DFT results

## Dy₃PbPd₂Y₂ (I4cm)
r²SCAN results
formation enthalpy: -0.71 eV atom⁻¹

## GaAs doped to 10^19.15 cm⁻³ with zinc and grown at 800 °C with the anion chemical potential a fraction 0.5 of the way from the anion-poor to the anion-rich limit
VASP (PBEsol with hybrid band edges) results
remark: in holes, at the solubility limit
log10 of the doping limit per cubic centimeter: 19.87

## ZnF2 (I-42d)
r²SCAN results
calculated bandgap energy: 4.90 eV
observed: ZnF2 (P42/mnm): band gap = 7.0 eV

## Li₂O₄PbZn (I4̄)
r2SCAN+rVV10 results
volume per atom: 12.1 A^3/atom

## Cl₁₂Pb₃Tl₂ (P3̄)
HSE results
calculated bandgap energy: 2.87 eV

## LiO₂Tl (R3̄m)
DD-r2SCANH with spin-orbit coupling results
calculated bandgap energy: 2.63 eV

## Sr2NiMnO6 (P-3m1)
r2SCAN+U results
volume per atom: 12.2 A^3/atom

## CrUO5(SO4) (P-1)
r2SCAN+rVV10 results
formation enthalpy: -2.12 eV atom⁻¹

## AlB2-type BaGa₂
GGA-PBE results
ρ_calc: 5.20 g/cm^3
energy relative to the most stable decomposition products: -35 meV atom⁻¹
cohesive energy of the solid: 2.86 eV atom⁻¹
DOS at EF: 0.71 per eV per atom

## Hf₃Os (Pm3̄m)
GGA-PBE results
volume per atom: 19.7 A^3/atom

## ZrN on 1.8 nm HfO2 and 0.7 nm SiO2, cap plane with 1 Al and 1 Y, oxygen plane with 3 vacant, contact plane with 4 vacant
Our DFT code (LDA) results
threshold voltage Vth: 0.396 V
log₁₀ Jg: -4.36 A/cm²
Φm,eff: 4.60 eV
interfacial separation energy: 8.19 J/m2

## CuI, doped with 10^15.1 cm⁻³ Li, grown at 200 °C with anion share 1
HSE (33% exact exchange) defect energies in mass action results
remark: an upper limit
log₁₀(compensating charge density/cm⁻³): 12

## Al₂CO (Pmc2₁), (110)-oriented surface
HSE06, with the vacuum from r2SCAN results
IP_HSE06: 6.32 eV
electron affinity (EA) from the HSE06 hybrid functional: 2.75 eV

## RbKAl2Si2 (Pmma), (001) surface
r²SCAN results
surface energy γ: 0.07 J/m2

## ReTcV₂ (Fm3̄m), (331)-oriented surface
r2SCAN+rVV10 results
surface energy γ: 3.93 J/m2

## gmelinite-type SiO₂ at 2.5 bar and 250 K, 10% CF4 in N2, emptied to 0.02 bar
Our DFT code (PBE-D4) results
working capacity: 0.408 mmol/g